Calculated properties

1. single O vacancy near where Al2O3 meets the In-terminated (001) face of InAs, 1.1 Å into the amorphous Al2O3 from interface 2, the lower cation-terminated (001) face of InAs against Al2O3, at a site bonded to 2 Al + 1 In: HISS (remark: one site in one model; one charge is only metastable; not converged with the cell's size; the same calculation in HSE06 missed its lab check) transition level above valence band of InAs (+1/0) 0.61 eV